Simulation summary

formula & system & method & remark & nuclear quadrupole coupling constant C_Q of ¹⁷O [MHz] \\
\hline
a-InGaZnO₄ (low density, 4.75 g/cc) & O atom (bonded to 2 In, 1 Ga and 1 Zn; 3.27 Å from the defect) at an O vacancy (charge +2; the missing O was bonded to 1 In, 1 Ga and 1 Zn; nearest metals Zn at 1.7 Å, In at 2.3 Å, Ga at 2.3 Å, Ga at 3.3 Å and Zn at 3.5 Å) & LAK on r2SCAN geometries & such values missed their lab check; a learned potential made the glass; the sign means little, as η is near 1 & 2.45 \\